Calculated properties

With r2SCAN, we obtain for MoAlInO6 (P42nm) a main component Vzz of the EFG tensor at In of -6.48 ×10²¹ V/m², an In quadrupolar asymmetry parameter ηQ of 0.92, a magnitude of the In quadrupole coupling constant of 121 MHz, a highest ν_NQR(In) of 18.7 MHz, a main component Vzz of the EFG tensor at Al of 0.46 ×10²¹ V/m² and an Al quadrupolar asymmetry parameter ηQ of 0.93.
With r2SCAN+rVV10, we obtain for Ta2VSe2S4 (Cm) a barycentre of the filled part of the S 3p band referenced to the valence band edge Ev of -3.03 eV.
With r2SCAN+rVV10, we obtain for Sn2Ge4Te7 (R-3m) a mean interband ε″ (800–2500 nm) of 17.
Calculations on IrMgY (Pnma) with r2SCAN yield a volume per atom of 20 Å3/atom.